First-principles data

| crystal | space group | case | method | remark | density of electronic states g(E) within roughly 0.4 eV on either side of the Fermi level [states/eV per atom] |
|---|---|---|---|---|---|
| Ti3Ru2Fe | P4/mmm | Mn substituting for Ru, 12.5% Mn | LDA (VWN) | doubtful: the average over energy may be far from the value at the Fermi level itself, and can even change the other way | 0.416 |
| C5Si2Ti2W | R3m | B substituting for C (site 3 of 5), site fraction 1/20 | r²SCAN | - | 0.209 |